First-principles data

We ran r2SCAN+rVV10 on MgO(100)/Sr4P2O(001) and found that its W_sep is 0.590 J/m², its closest atomic contact across the interface is 2.60 Å and its potential step due to the interface dipole is -0.169 eV.
We ran r2SCAN+rVV10 on Pd(100)/Ba3In2O6(001) (remark: this method failed a lab check: work of separation) and found that its W_sep is 1.24 J/m².
We ran r2SCAN+rVV10 on LiCl(001) with an Al(111) overlayer (remark: this method failed a lab check: a work of adhesion's change between two substrates) and found that its W_sep is 0.260 J/m², its work of adhesion Wad (at most 2γ_metal) is 0.261 J/m² and its equilibrium contact angle is 138 degrees.
We ran r2SCAN+rVV10 on AlO2H(100)/TiO2(110) (P4_2/mnm) and found that its W_sep is 0.550 J/m², its closest atomic contact across the interface is 2.04 Å and its potential step due to the interface dipole is -0.971 eV.
We ran r2SCAN+rVV10 on hexagonal Co(10-11)/Au(111), fit 3 and found that its W_sep is 3.24 J/m², its closest atomic contact across the interface is 2.53 Å and its Φ(Co) − Φ(Au) is -0.427 eV.
We ran r2SCAN+rVV10 on Pt3Ge2(100)/Si2CN4(100) (remark: this method failed a lab check: work of separation) and found that its W_sep is 1.42 J/m².
We ran r2SCAN+rVV10 on C2/c Y2SiO5(10-1) on F-43m InSb(100) and found that its W_sep is 0.652 J/m², its closest atomic contact across the interface is 2.20 Å and its potential step due to the interface dipole is -0.224 eV.
We ran r2SCAN+rVV10 on Cu(100)/Gd2Ti2O7(100) (remark: this method failed a lab check: work of separation) and found that its W_sep is 0.893 J/m².